DFT results

SOGGA gives tetragonal GaZn3Ba (No. 107) a density of states within about 0.4 eV of the Fermi level of 0.570 states/eV per atom. HSEsol predicts that AuCu5 (P-62m) has a density of states within about 0.4 eV of the Fermi level of 0.245 states/eV per atom. HSE12 predicts that a Pt_Ni center in rhombohedral GaZnNi2Sc4 (No. 166) (site fraction 1/8) has a density of states within about 0.4 eV of the Fermi level of 0.445 states/eV per atom. HSE06 gives a Ni_Mn^{0} center in orthorhombic Ni7Pt2FeMn2 (No. 65) (periodic cell with 24 atoms) a density of states within about 0.4 eV of the Fermi level of 0.283 states/eV per atom, a spin polarisation near the Fermi level of -22.34 %, a net spin moment of the cell of 32.15 μB and a largest spin moment on one atom of 4.048 μB. r2SCAN predicts that tetragonal Pd2Mg4Sr (No. 136) has a density of states within about 0.4 eV of the Fermi level of 0.404 states/eV per atom. HSE06 gives a Vac_Mo^{0} center in tetragonal Al2CuMo (No. 123) (periodic cell with 32 atoms) a density of states within about 0.4 eV of the Fermi level of 0.249 states/eV per atom, a spin polarisation near the Fermi level of 21.16 % and a largest spin moment on one atom of 0.686 μB. r2SCAN predicts that Ca3YIn12 (P4/mmm) (remark: doubtful) has a density of states within about 0.4 eV of the Fermi level of 0.446 states/eV per atom. PBEsol gives a neutral V-on-Mo antisite (site 1 of 3) in VMo3Ge5Si3 (Pm) (24-atom cell) a density of states within about 0.4 eV of the Fermi level of 0.355 states/eV per atom. PBEsol predicts that Sr2InAu3Ge4 (P-4m2) has a density of states within about 0.4 eV of the Fermi level of 0.301 states/eV per atom. WC predicts that Cd substituting for Al in YGa4Al (Pmma) (1 in 4) has a density of states within about 0.4 eV of the Fermi level of 0.374 states/eV per atom. HISS predicts that a Vac_Zr^{0} center (site 2 of 3) in tetragonal TiZr7N8 (No. 123) (periodic cell with 32 atoms) has a density of states within about 0.4 eV of the Fermi level of 0.266 states/eV per atom. HSE06 gives a Ta_Ti center (site 2 of 2) in monoclinic GaTi8C4 (No. 12) (site fraction 1/16) a density of states within about 0.4 eV of the Fermi level of 0.395 states/eV per atom. AM05 gives Ag substituting for Au (14-fold site) in BaAu8Cu4 (C2/m) (1 in 16) a density of states within about 0.4 eV of the Fermi level of 0.248 states/eV per atom. PBEsol gives a Na_Nb center in hexagonal Nb3Te4 (No. 176) (site fraction 1/18) a density of states within about 0.4 eV of the Fermi level of 0.433 states/eV per atom. HSE06 predicts that a Vac_Te^{0} center (3-fold site) in monoclinic Hf3PTe3 (No. 11) (periodic cell with 28 atoms) has a density of states within about 0.4 eV of the Fermi level of 0.328 states/eV per atom. PBEsol predicts that S substituting for Te in InTe (Fm-3m) (1 in 16) has a density of states within about 0.4 eV of the Fermi level of 0.423 states/eV per atom. optPBE-vdW gives a Ni_Pt center in orthorhombic Pt2Nb (No. 71) (site fraction 1/18) a density of states within about 0.4 eV of the Fermi level of 0.610 states/eV per atom. HSE06 gives a Vac_Ir^{0} center (site 1 of 3) in orthorhombic Ir5Ta3 (No. 65) (periodic cell with 32 atoms) a density of states within about 0.4 eV of the Fermi level of 0.441 states/eV per atom. vdW-DF3-opt2 gives a Vac_Te^{0} center (site 3 of 3) in monoclinic AlBa2Te4 (No. 11) (periodic cell with 28 atoms) (remark: doubtful: the cells may differ in a second way, such as a distortion that only some of them made, so their differences needn't come from the stated change) a density of states within about 0.4 eV of the Fermi level of 0.022 states/eV per atom. HSE06+D3(BJ) gives Ga substituting for Zn in ZnC (P63/mmc) (25% Ga) a density of states within about 0.4 eV of the Fermi level of 0.149 states/eV per atom. HSE06 gives delafossite CoPdO2 (remark: doubtful: the average over energy may be far from the value at the Fermi level itself, and can even change the other way) a density of states within about 0.4 eV of the Fermi level of 0.078 states/eV per atom. r2SCAN+D3(BJ) gives rhombohedral NbZr4CN4 (No. 160) a density of states within about 0.4 eV of the Fermi level of 0.340 states/eV per atom. PBEsol gives a Vac_Sc^{0} center (next to 3 In, 10 Sc and 2 Te) in hexagonal In3Sc10Te3 (No. 189) (periodic cell with 32 atoms) a density of states within about 0.4 eV of the Fermi level of 0.941 states/eV per atom. HSE06 predicts that Co substituting for Pd in Sr6PdZn (P-31c) (1 in 4) has a density of states within about 0.4 eV of the Fermi level of 0.750 states/eV per atom.